Calculated properties

r2SCAN meta-GGA run on (100) orthorhombic FeScZr₂ surface [Pnma, #62], thickness t = 9.4 Å finished: mean density of states in a window of roughly ±0.2 eV centred on EF = 1.143 states/eV per atom
WC run on monoclinic BiO₂S₄Sb₃ [Cm, #8] finished: ΔH_mix relative to Bi₂OS₂ (C2/m) and Sb₂OS₂ (C2/m) = 9.141 meV/atom
DFT (PBEsol) run on IrMgSc₂, (110)-oriented film, ~9 Å thick, indexed on the ordered crystal's axes, outermost Ir replaced by Rh finished: mean nearest-neighbor separation = 2.744 Å, distance between the outermost atomic planes = 6.903 Å, distance from a substituted site to the nearest host atom in the film = 2.587 Å
DFT (PBEsol) run on Al₂B₅N₇ [No. 160], substitutional Zn impurity at the B site (site 2 of 5), dopant: Zn, 20% (remark: doubtful) finished: cell spin magnetic moment = 0.252 μB, maximum atom-resolved spin moment = 0.131 μB
HSE06+D3(BJ) run on monoclinic Cd₅HgO₆ [C2/m, #12] finished: calculated energy gap = 0.27 eV
LAK run on trigonal C₄Nb₂SiTa [P3m1, #156] finished: mean density of states in a window of roughly ±0.4 eV centred on EF = 0.386 states/eV per atom
HSE06+D3(BJ) run on rhombohedral ordered InTe₀.₅Se₀.₂₅S₀.₂₅ [R3m, #160], As_Te (site 1 of 2), 1-in-8 replacement finished: calculated largest energy gap near the Fermi level = 0.771 eV, calculated energy gap between occupied and unoccupied states = 0.000 eV
r2SCAN meta-GGA run on orthorhombic Co₂Ni₃RuTa₂ [Amm2, #38] finished: νH = 0.283, longitudinal acoustic velocity (polycrystalline average) = 5.663 km s⁻¹, transverse elastic wave velocity in the polycrystal = 3.116 km s⁻¹, θD from the mean sound velocity = 446.1 K
r2SCAN meta-GGA run on orthorhombic FeMn₃Ni₁₂ [Cmmm, #65], Va_Ni× (site 4 of 5), periodic cell with 32 atoms finished: mean radial shift ⟨Δr⟩ of the defect's first neighbours (negative if inward) = -0.017 Å, largest atomic shift in the host crystal = 0.060 Å
r2SCAN+rVV10 run on tetragonal Cu₄Ni [I4/mmm, #139] (remark: doubtful: it includes the strain energy of another functional's geometry) finished: ΔHf = 0.02 eV atom⁻¹
HSE06 hybrid DFT run on tetragonal Mg₃Ru [I4/mmm, #139], Va_Mg× (site 3 of 3), periodic cell with 32 atoms finished: mean density of states in a window of roughly ±0.4 eV centred on EF = 0.429 states/eV per atom
DFT (PBEsol) run on triclinic GeO₈Si₂Zn₂ [P1̄, #2], Va_O× (site 2 of 4), 26-atom supercell, elemental reference states (remark: doubtful: it relaxed to a cell whose proportions differ from the given one's by over 8%) finished: energy of formation = 4.78 eV
PET-OMat-S (machine-learned potential) run on NbRhAl2 [Cmmm] finished: mean atomic volume = 15.2 Å³ per atom
PET-OMat-S (machine-learned potential) run on tetragonal ordered Ni₄PdAl₂.₅Ga₀.₅ [I4/mmm, #139] finished: bulk modulus K = 166 GPa
WC run on (100) tetragonal CdSn₂Te₃ surface [I4/mmm, #139], thickness t = 4.4 Å finished: calculated lowest direct bandgap = 0.848 eV
r2SCAN meta-GGA run on NbRh [P4/mmm], (101) surface, 11.4 Å film (remark: doubtful: the cells may differ in a second way, such as a distortion that only some of them made, so their differences needn't come from the stated change) finished: mean nearest-neighbor separation = 2.660 Å, slab thickness between the outermost nuclei = 9.310 Å, min. internuclear distance = 2.645 Å
PET-OMat-S (machine-learned potential) run on trigonal CNbTa [P3m1, #156], Va_Ta×, 27-atom supercell, elemental reference states finished: energy of formation = 4.30 eV
HSE06 hybrid DFT run on Cd4S3Te [R3m], (11-20) surface, 4.2 Å film finished: calculated lowest direct bandgap = 2.979 eV
DFT (PBEsol) run on tetragonal MgPt₄Sc₅ [P4/mmm, #123] finished: ΔHf = -0.99 eV atom⁻¹
DFT-LDA run on BMg₂Pd₂Pt₄, (101)-oriented film, film thickness ~9 Å, {111}-oriented with respect to the parent cubic axes (remark: doubtful) finished: mean density of states in a window of roughly ±0.2 eV centred on EF = 0.616 states/eV per atom
DFT (PBEsol) run on monoclinic Hf₂O₈TiW [Pm, #6], Nb_Hf (site 1 of 2), 1-in-4 replacement (remark: doubtful) finished: substitutional energy = 2.72 eV
DFT (PBEsol) run on tetragonal Au₂InZr₃ [P4/mmm, #123], Va_Zr× (next to 8 Au and 4 Zr), 24-atom supercell, elemental reference states finished: energy of formation = 2.30 eV
r2SCAN+SOC run on Au [R-3m], (0001) surface, 21.4 Å film finished: work function φ = 5.23 eV [experimental value: Au (Fm-3m): work function 5.1 eV (photoelectric)]
r2SCAN-L run on cubic Laves phase Co₂Nb, As_Co, 1-in-16 replacement (remark: doubtful: it includes the strain energy of another functional's geometry) finished: substitutional energy = -0.99 eV